Simulation summary

When the Ga primary knock-on atom (PKA) in ordered In$_{0.5}$Ga$_{0.5}$As (CuAu-ordered zinc blende structure, bonded to 4 As, 144-atom cell at 0 K, kicked about 3° off [-1-1-1], 68° from pointing at a bonded neighbour, on a line that passes 2.2 Å from the In atom 3.5 Å ahead, one trajectory after a recoil of 7.57 eV) is calculated with r²SCAN molecular dynamics, the distance of the primary knock-on atom (PKA) from its initial position at 5.19 fs is 0.24 Å, the distance of the primary knock-on atom (PKA) from its initial position at 7.67 fs is 0.35 Å, the distance of the primary knock-on atom (PKA) from its initial position at 12.74 fs is 0.57 Å, the distance of the primary knock-on atom (PKA) from its initial position at 17.97 fs is 0.80 Å, the distance of the primary knock-on atom (PKA) from its initial position at 26.13 fs is 1.13 Å and the distance of the primary knock-on atom (PKA) from its initial position at 40.87 fs is 1.69 Å.